Computed values

According to r2SCAN+U, the monoclinic O3 Pr1 V1 (10-1) surface (space group No. 14) (outermost layer 2 O, subsurface O, from the bulk band edges) (remark: 4f levels left out) has an E_vac − E_VBM of 3.98 eV. At the r2SCAN level, the tetragonal Ba1 Cu1 F1 Te1 (101) surface (space group No. 129) (outermost layer Te, subsurface CuF, from the bulk band edges) shows an E_vac − E_VBM of 3.99 eV. According to HSE06, the monoclinic Ag2 Cd1 Ge1 Se3 Te1 (110) surface (space group No. 8) (outermost layer a half-occupied layer of Cd, subsurface Te, from the bulk band edges) has an E_vac − E_VBM of 5.35 eV. At the r2SCAN level, the rhombohedral Li2 O11 Ta4 (10-14) surface (space group No. 167) (outermost layer O (out of TaO2), subsurface Li, TaO (out of TaO2) and O, from the bulk band edges) shows an E_vac − E_VBM of 6.26 eV. According to r2SCAN, the monoclinic Bi2 O7 Y2 (001) surface (space group No. 4) (outermost layer O, subsurface Bi, from the bulk band edges) has an E_vac − E_VBM of 5.87 eV. At the HSE06 level, a (001) slab of usovite (Ba2CaMgAl2F14) (outermost layer a half-occupied layer of Ca, subsurface F, from the bulk band edges) shows an E_vac − E_VBM of 9.20 eV. At the r2SCAN+rVV10 level, the (110) surface of Cd2GeSiAs4 (space group I-4) (ending in As over CdSi, from the bulk band edges) shows an E_vac − E_VBM of 5.12 eV. According to r2SCAN, the tetragonal Bi1 In1 Pd2 Ti2 (001) surface (space group No. 122) (outermost layer a half-occupied layer of Pd, subsurface Ti2InBi, from the bulk band edges) has an E_vac − E_VBM of 4.26 eV. At the r2SCAN+rVV10 level, the trigonal As2 Hg1 (0001) surface (space group No. 164) (outermost layer As, subsurface As, from the bulk band edges) shows an E_vac − E_VBM of 4.67 eV. At the HSE06 level, the triclinic Co1 Na3 O3 (100) surface (space group No. 2) (outermost layer Na, subsurface Co, from the bulk band edges) shows an E_vac − E_VBM of 4.85 eV. At the HSE06 level, the (001) surface of BaGe(AsO4)2 (space group C2/m) (ending in half a plane of Ba over O, from the bulk band edges) shows an E_vac − E_VBM of 5.34 eV. According to HSE06, the (001) surface of In2GaAs3 (space group I-4m2) (ending in half a plane of Ga over As, from the bulk band edges) has an E_vac − E_VBM of 5.06 eV.